- YSc2AlN4 (Cm): GLLB-SC calculated minimum vertical band gap 2.573 eV
- tetragonal HfSiO₄ (P4̄2₁m), at 2.5 gigapascals: r²SCAN effective mass of electrons 1.60 m_e
- ScNbH2 (Pmmm), +0.8% uniaxial strain along [100]: RPBE (remark: doubtful) avg. Fermi velocity vF 3.154 10⁵ m/s
- tetragonal Sr₂BiAsO₆ (I4/m): PET-OMat-S+D3(BJ) (machine-learned potential) V/N 13.8 Å³ per atom
- CoAl (R-3m), +2% biaxial strain in the (0001) plane: GGA-PBEsol V/N 12.3 Å³ per atom
- hexagonal Ge₂SiC (P6̄m2), at 4 gigapascals: HSE calculated energy gap 0.00 eV
- CdCl2 (R-3m), +2% uniaxial strain along [11-20]: PBE+D3(BJ) εs 7.1
- cubic VFeIrGe (F4̄3m): DFT-LDA (remark: not the ground state) calculated energy gap 0.00 eV
- wurtzite InP (P63mc): GFN1-xTB (tight binding) bulk modulus B0 68 GPa [measured: InP (cubic, F-43m): bulk modulus = 71 GPa]
- tetragonal Mn₂AuZn (P4/mmm), -0.75% [001] uniaxial strain: GGA-PBE N(E) within ~0.4 eV of EF 0.679 states/eV per atom, highest spin moment of any atom 3.608 μ_B, E_strain 0.174 meV/atom, uniaxial stress σ (positive in tension) -0.360 GPa
- orthorhombic perovskite TbCoO₃: r²SCAN (remark: 4f levels left out) calculated Eg sampled on the k-grid (possibly larger than the full-zone gap, set to 0 when less than 0.1 eV) 0.92 eV
- Pt2CoNi (I-4m2), on the lattice of Fe2CoNi: GGA-PBEsol (ρλ)_ab 4.781 10⁻¹⁶ Ω m², ρ × λ parallel to the c axis 6.463 10⁻¹⁶ Ω m²
- orthorhombic KBiTi₂O₆ (Amm2): GGA-PBE orientationally averaged effective hole mass (harmonic average) 1.605 m_e
- monoclinic Bi₃SbSeTe₅ (Cm): HSE06@PBE calculated energy gap 0.41 eV
- zinc-blende ZnS, (001)-plane biaxial strain: -1%: GGA-PBE calculated energy gap 2.15 eV [measured: unstrained ZnS (sphalerite, F-43m): band gap = 3.6 eV (at Γ)]
- DyNbS4 (I-4m2), at 3 GPa: GGA-PBE (remark: doubtful) N(E) within ~0.2 eV of EF 2.035 states/eV per atom
- Al4SbPAs2 (Pm), +1.5% uniaxial strain along [001], other dimensions held: PET-MAD-S 1.6 (machine-learned potential) (remark: without LO-TO splitting) top zone-centre optical mode 386 cm^-1
- rhombohedral Zn₃InAlO₆ (R3m): PBE+D3(BJ) (remark: doubtful: it includes the strain energy of another functional's geometry) E_f -1.62 eV/atom
- tetragonal GaCu₂Zn (P4/mmm), lattice parameters set to NiCu₂Zn values: DFT-LDA (remark: without LO-TO splitting) top zone-centre optical mode 321 cm^-1
- Sb2OS2, sheet: HSE calculated energy gap 2.74 eV
- orthorhombic Ca₃SiSe (Imma), (001)-plane biaxial strain: -2%: MACE-MPA-0+D3(BJ) (machine-learned potential) lowest zone-center optical phonon frequency (negative if imaginary) -53.70 cm^-1
- hexagonal BaCuP (P6₃/mmc), lattice parameters set to SrCuP values: GGA-PBE (remark: doubtful) N(E) within ~0.2 eV of EF 0.071 states/eV per atom
- rhombohedral LiHNb₂O₆ (R3): GGA-PBE orientationally averaged effective hole mass (harmonic average) 1.748 m_e
- orthorhombic KScTi₂O₆ (Amm2): MACE-MPA-0 (machine-learned potential) V/N 12.3 Å³ per atom
- hexagonal SnC (P6₃mc): RPBE calculated energy gap 0.83 eV
- monoclinic ordered Sn₀.₅Si₀.₅O₂ (C2), +1.5% [010] uniaxial strain: GGA-PBEsol V/N 18.2 Å³ per atom
- monoclinic GaAlNP (Cm), (010)-plane biaxial strain: -2%: GGA-PBEsol calculated minimum vertical band gap 0.378 eV
- trigonal Ga₃P₂As (P3m1), lattice parameters set to In₃P₂As values: DFT-LDA (remark: doubtful) polycrystalline shear modulus in the Voigt-Reuss-Hill approximation 33.96 GPa, Young's modulus (Voigt–Reuss–Hill average) 68.03 GPa, second-order elastic constant C11 68.99 GPa, second-order elastic constant C12 2.54 GPa, second-order elastic constant C13 -3.29 GPa, second-order elastic constant C33 74.94 GPa
- trigonal ordered MoS₀.₂₅Se₁.₇₅ (P3m1), (0001)-plane biaxial strain: -1%: DFT-LDA calculated minimum vertical band gap 1.115 eV
- orthorhombic ordered Zr₀.₅Ti₀.₅Si (Pmc2₁), +1% [001] uniaxial strain, lateral dimensions fixed: PET-OMAD-S (machine-learned potential) E_strain 1.038 meV/atom, uniaxial stress σ (positive in tension) 2.025 GPa
- Zr3GeO8 (I-42m), -0.8% biaxial strain in the (001) plane: PW91 calculated energy gap 4.11 eV
- tetragonal TiWO₅ (I4mm): GGA-PBEsol V/N 17.4 Å³ per atom